With scalar-relativistic MP2, we obtain for a pair of neutral Fe and Ge atoms in vacuum (lowest state found, referenced to the free atoms) (remark: not checked against measurements; less sure, as one determinant describes the pair poorly) a two-body interaction energy at 1.1 Å separation of 58.17 eV, a two-body interaction energy at 1.2 Å separation of 35.37 eV, a two-body interaction energy at 1.5 Å separation of 8.934 eV and a two-body interaction energy at 1.6 Å separation of 5.064 eV. With scalar-relativistic Hartree-Fock, we obtain for a pair of neutral Ir and Tl atoms in vacuum (lowest state found, referenced to the free atoms) (remark: not checked against measurements) a two-body interaction energy at 0.45 Å separation of 8160.0 eV, a two-body interaction energy at 0.5 Å separation of 5653.1 eV, a two-body interaction energy at 0.6 Å separation of 2937.6 eV, a two-body interaction energy at 0.7 Å separation of 1646.2 eV, a two-body interaction energy at 0.8 Å separation of 963.3 eV and a two-body interaction energy at 0.9 Å separation of 583.4 eV. Calculations on a pair of neutral Mg and Bi atoms in vacuum (lowest state found, referenced to the free atoms) with scalar-relativistic r2SCAN (remark: not checked against measurements) yield a two-body interaction energy at 0.6 Å separation of 851.0 eV, a two-body interaction energy at 0.7 Å separation of 515.1 eV, a two-body interaction energy at 0.8 Å separation of 325.6 eV and a two-body interaction energy at 0.9 Å separation of 206.6 eV. Calculations on a pair of neutral Na and Se atoms in vacuum (lowest state found, referenced to the free atoms) with scalar-relativistic LDA (remark: not checked against measurements) yield a two-body interaction energy at 1.1 Å separation of 37.92 eV, a two-body interaction energy at 1.2 Å separation of 25.26 eV, a two-body interaction energy at 1.3 Å separation of 17.05 eV, a two-body interaction energy at 1.4 Å separation of 11.42 eV, a two-body interaction energy at 1.5 Å separation of 7.389 eV and a two-body interaction energy at 1.6 Å separation of 4.444 eV. With scalar-relativistic r2SCAN, we obtain for a pair of neutral Mn and Te atoms in vacuum (lowest state found, referenced to the free atoms) (remark: not checked against measurements) a two-body interaction energy at 2.2 Å separation of -2.411 eV. With scalar-relativistic Hartree-Fock, we obtain for a pair of neutral S and In atoms in vacuum (lowest state found, referenced to the free atoms) (remark: not checked against measurements) a two-body interaction energy at 1.3 Å separation of 35.50 eV, a two-body interaction energy at 1.4 Å separation of 23.32 eV, a two-body interaction energy at 1.5 Å separation of 14.79 eV, a two-body interaction energy at 1.6 Å separation of 8.845 eV, a two-body interaction energy at 1.8 Å separation of 2.083 eV and a two-body interaction energy at 2 Å separation of -0.665 eV. Calculations on a pair of neutral N and Te atoms in vacuum (lowest state found, referenced to the free atoms) with scalar-relativistic LDA (remark: not checked against measurements) yield a two-body interaction energy at 1.6 Å separation of -2.926 eV and a two-body interaction energy at 1.8 Å separation of -4.402 eV. With scalar-relativistic Hartree-Fock, we obtain for a pair of neutral C and Sb atoms in vacuum (lowest state found, referenced to the free atoms) (remark: not checked against measurements; the basis may hold a barely bound electron too tightly) a two-body interaction energy at 0.15 Å separation of 10059.9 eV. With scalar-relativistic LDA, we obtain for an isolated pair of neutral Nb and Sb atoms (lowest electronic state found, relative to the separate atoms) (remark: not checked against measurements) a two-body interaction energy at 0.35 Å separation of 8244.0 eV, a two-body interaction energy at 0.4 Å separation of 5649.1 eV, a two-body interaction energy at 0.45 Å separation of 4036.5 eV, a two-body interaction energy at 0.5 Å separation of 2994.5 eV, a two-body interaction energy at 0.6 Å separation of 1724.0 eV and a two-body interaction energy at 0.7 Å separation of 1006.8 eV. With scalar-relativistic Hartree-Fock, we obtain for an isolated pair of neutral Na and Ca atoms (lowest electronic state found, relative to the separate atoms) (remark: not checked against measurements) a two-body interaction energy at 0.125 Å separation of 11020.7 eV, a two-body interaction energy at 0.15 Å separation of 8057.5 eV, a two-body interaction energy at 0.2 Å separation of 4662.6 eV, a two-body interaction energy at 0.25 Å separation of 2924.9 eV, a two-body interaction energy at 0.3 Å separation of 1968.5 eV and a two-body interaction energy at 0.35 Å separation of 1407.1 eV. With scalar-relativistic Hartree-Fock, we obtain for an isolated pair of neutral Fe and Os atoms (lowest electronic state found, relative to the separate atoms) (remark: not checked against measurements) a two-body interaction energy at 0.7 Å separation of 712.0 eV, a two-body interaction energy at 0.8 Å separation of 398.7 eV and a two-body interaction energy at 0.9 Å separation of 231.7 eV. With scalar-relativistic LDA, we obtain for a pair of neutral Sr and Hf atoms in vacuum (lowest state found, referenced to the free atoms) (remark: not checked against measurements; lacks spin-orbit coupling, which matters here) a two-body interaction energy at 1.1 Å separation of 140.6 eV, a two-body interaction energy at 1.2 Å separation of 92.25 eV, a two-body interaction energy at 1.3 Å separation of 60.83 eV, a two-body interaction energy at 1.4 Å separation of 40.25 eV, a two-body interaction energy at 1.5 Å separation of 26.67 eV and a two-body interaction energy at 1.6 Å separation of 17.64 eV.